DFT results

MgPt2In [P4/mmm] by TM (remark: doubtful: it includes the strain energy of another functional's geometry) -> heat of formation -0.7 eV/atom